crystal & symmetry & system & functional & remark & result \\
\hline
Cd₄MgTe₅ & I4̄m2, #119 & temperature: 300, mass of: Cd, mass: 200.6 & Boltzmann equation in PET-MAD, on a structure that the potential relaxed and DFT didn't, with Cd's mass set to 200.6 & - & mean lattice thermal conductivity at 300 K by the Boltzmann equation in a learned potential, with one element's mass changed 2.92 W/(m K); lattice thermal conductivity in its best direction at 300 K by the Boltzmann equation in a learned potential, with one element's mass changed 3.03 W/(m K); lattice thermal conductivity in its worst direction at 300 K by the Boltzmann equation in a learned potential, with one element's mass changed 2.70 W/(m K); ratio of the best direction's lattice thermal conductivity to the worst's at 300 K by the Boltzmann equation in a learned potential, with one element's mass changed 1.12; mean lattice thermal conductivity with one isotope of each element at 300 K by the Boltzmann equation in a learned potential, with one element's mass changed 2.97 W/(m K); mean width of the phonons, as a share of their frequency, at 300 K by the Boltzmann equation in a learned potential, with one element's mass changed 1.90 % \\
stannite Cu2CdSiTe4 & I-42m & temperature: 300, mass of: Cd, mass: 200.6 & Boltzmann equation in PET-MAD, on a structure that the potential relaxed and DFT didn't, with Cd's mass set to 200.6 & - & mean lattice thermal conductivity at 300 K by the Boltzmann equation in a learned potential, with one element's mass changed 4.00 W/(m K); lattice thermal conductivity in its best direction at 300 K by the Boltzmann equation in a learned potential, with one element's mass changed 4.11 W/(m K); lattice thermal conductivity in its worst direction at 300 K by the Boltzmann equation in a learned potential, with one element's mass changed 3.76 W/(m K); ratio of the best direction's lattice thermal conductivity to the worst's at 300 K by the Boltzmann equation in a learned potential, with one element's mass changed 1.09; mean lattice thermal conductivity with one isotope of each element at 300 K by the Boltzmann equation in a learned potential, with one element's mass changed 4.07 W/(m K); mean width of the phonons, as a share of their frequency, at 300 K by the Boltzmann equation in a learned potential, with one element's mass changed 1.47 % \\
In₄CdP₄S & R3m, #160 & temperature: 300, grain: 20, mass of: Cd, mass: 65.4 & Boltzmann equation in PET-MAD, on a structure that the potential relaxed and DFT didn't, with Cd's mass set to 65.4 & - & mean lattice thermal conductivity at 300 K by the Boltzmann equation in a learned potential, with one element's mass changed 26.39 W/(m K); lattice thermal conductivity in its best direction at 300 K by the Boltzmann equation in a learned potential, with one element's mass changed 28.53 W/(m K); lattice thermal conductivity in its worst direction at 300 K by the Boltzmann equation in a learned potential, with one element's mass changed 22.10 W/(m K); ratio of the best direction's lattice thermal conductivity to the worst's at 300 K by the Boltzmann equation in a learned potential, with one element's mass changed 1.29; mean lattice thermal conductivity with one isotope of each element at 300 K by the Boltzmann equation in a learned potential, with one element's mass changed 26.67 W/(m K); mean width of the phonons, as a share of their frequency, at 300 K by the Boltzmann equation in a learned potential, with one element's mass changed 0.94 % \\
BiAc & Fm3̄m, #225 & temperature: 300, mass of: Bi, mass: 74.9 & Boltzmann equation in PET-OMat, on a structure that the potential relaxed and DFT didn't, with Bi's mass set to 74.9 & without scattering by electrons; metallic, and in good metals electrons carry most of the heat; the lattice part leaves out scattering by electrons, so may be too high & mean lattice thermal conductivity at 300 K by the Boltzmann equation in a learned potential, with one element's mass changed 9.51 W/(m K); lattice thermal conductivity in its best direction at 300 K by the Boltzmann equation in a learned potential, with one element's mass changed 9.51 W/(m K); lattice thermal conductivity in its worst direction at 300 K by the Boltzmann equation in a learned potential, with one element's mass changed 9.51 W/(m K); mean lattice thermal conductivity with one isotope of each element at 300 K by the Boltzmann equation in a learned potential, with one element's mass changed 9.51 W/(m K); lattice thermal conductivity along a at 300 K by the Boltzmann equation in a learned potential, with one element's mass changed 9.51 W/(m K); lattice thermal conductivity along b at 300 K by the Boltzmann equation in a learned potential, with one element's mass changed 9.51 W/(m K) \\
magnesium tetraphosphide & P2₁/c, #14 & temperature: 300, mass of: Mg, mass: 112.4 & Boltzmann equation in PET-MAD, on a structure that the potential relaxed and DFT didn't, with Mg's mass set to 112.4 & - & mean lattice thermal conductivity at 300 K by the Boltzmann equation in a learned potential, with one element's mass changed 4.51 W/(m K); lattice thermal conductivity in its best direction at 300 K by the Boltzmann equation in a learned potential, with one element's mass changed 4.92 W/(m K); lattice thermal conductivity in its worst direction at 300 K by the Boltzmann equation in a learned potential, with one element's mass changed 3.83 W/(m K); ratio of the best direction's lattice thermal conductivity to the worst's at 300 K by the Boltzmann equation in a learned potential, with one element's mass changed 1.29; mean lattice thermal conductivity with one isotope of each element at 300 K by the Boltzmann equation in a learned potential, with one element's mass changed 4.64 W/(m K); mean width of the phonons, as a share of their frequency, at 300 K by the Boltzmann equation in a learned potential, with one element's mass changed 1.33 % \\
KCu2NbSe4 & Ama2 & temperature: 300, mass of: K, mass: 132.9 & Boltzmann equation in PET-MAD, on a structure that the potential relaxed and DFT didn't, with K's mass set to 132.9 & - & mean lattice thermal conductivity at 300 K by the Boltzmann equation in a learned potential, with one element's mass changed 0.34 W/(m K); lattice thermal conductivity in its best direction at 300 K by the Boltzmann equation in a learned potential, with one element's mass changed 0.59 W/(m K); lattice thermal conductivity in its worst direction at 300 K by the Boltzmann equation in a learned potential, with one element's mass changed 0.16 W/(m K); ratio of the best direction's lattice thermal conductivity to the worst's at 300 K by the Boltzmann equation in a learned potential, with one element's mass changed 3.78; mean lattice thermal conductivity with one isotope of each element at 300 K by the Boltzmann equation in a learned potential, with one element's mass changed 0.35 W/(m K); mean width of the phonons, as a share of their frequency, at 300 K by the Boltzmann equation in a learned potential, with one element's mass changed 6.01 % \\
manganese(II) tungstate & P2/c, #13 & temperature: 300, mass of: W, mass: 96.0 & Boltzmann equation in PET-OMat, on a structure that the potential relaxed and DFT didn't, with W's mass set to 96 & - & mean lattice thermal conductivity at 300 K by the Boltzmann equation in a learned potential, with one element's mass changed 5.73 W/(m K); lattice thermal conductivity in its best direction at 300 K by the Boltzmann equation in a learned potential, with one element's mass changed 7.89 W/(m K); lattice thermal conductivity in its worst direction at 300 K by the Boltzmann equation in a learned potential, with one element's mass changed 4.29 W/(m K); ratio of the best direction's lattice thermal conductivity to the worst's at 300 K by the Boltzmann equation in a learned potential, with one element's mass changed 1.84; mean lattice thermal conductivity with one isotope of each element at 300 K by the Boltzmann equation in a learned potential, with one element's mass changed 5.74 W/(m K); mean width of the phonons, as a share of their frequency, at 300 K by the Boltzmann equation in a learned potential, with one element's mass changed 1.84 % \\
Sc₂MgTe₄ & C2/m, #12 & temperature: 300, mass of: Mg, mass: 72.6 & Boltzmann equation in PET-MAD, on a structure that the potential relaxed and DFT didn't, with Mg's mass set to 72.6 & - & mean lattice thermal conductivity at 300 K by the Boltzmann equation in a learned potential, with one element's mass changed 1.56 W/(m K); lattice thermal conductivity in its best direction at 300 K by the Boltzmann equation in a learned potential, with one element's mass changed 2.03 W/(m K); lattice thermal conductivity in its worst direction at 300 K by the Boltzmann equation in a learned potential, with one element's mass changed 0.97 W/(m K); ratio of the best direction's lattice thermal conductivity to the worst's at 300 K by the Boltzmann equation in a learned potential, with one element's mass changed 2.09; mean lattice thermal conductivity with one isotope of each element at 300 K by the Boltzmann equation in a learned potential, with one element's mass changed 1.57 W/(m K); mean width of the phonons, as a share of their frequency, at 300 K by the Boltzmann equation in a learned potential, with one element's mass changed 2.97 % \\